Calculated properties

bare NiSi(010), in the setting Pnma, whose b is the shortest axis, surface Ni atom (bonded to 4 Si, and to Cl and Ta of the adsorbate; 0.4 Å above the adsorbate-free surface's top heavy atom) beside reacted TaCl5 (split into Cl3Ta (on Ni and Si) and 2 × Cl (on Si)), coverage 0.89 per nm² | r2SCAN ΔSCF on r2SCAN+rVV10 geometries (remark: its lab check passed, but had no case like this; the thin slab distorts; the surface is metastable, as it has a lower form; its calibration, in a metal, may not carry over; other products may be lower) | E$_{B}$(Ni 2p3/2) (E$_{F}$ = 0, calibrated to one experimental line): 852.96 eV
bare NiAl(110), surface Ni atom (bonded to 6 Al and 4 Ni, and to Sn of the adsorbate; 0.2 Å below the adsorbate-free surface's top heavy atom) beside intact adsorbed SnCl4, coverage 1.08 per nm² | r2SCAN ΔSCF on r2SCAN+rVV10 geometries (remark: its lab check passed, but had no case like this; partly dissociated, with a bond stretched by over 18%; at best metastable, as a reacted form is lower) | E$_{B}$(Ni 2p3/2) (E$_{F}$ = 0, calibrated to one experimental line): 853.05 eV | Ni 2p3/2 core-level shift with respect to the substrate line: 0.18 eV | Ni 2p3/2 XPS shift due to initial-state effects, measured from the substrate's own peak: 0.12 eV | final-state relaxation term in BE(Ni 2p3/2) − BE(substrate Ni 2p3/2): 0.06 eV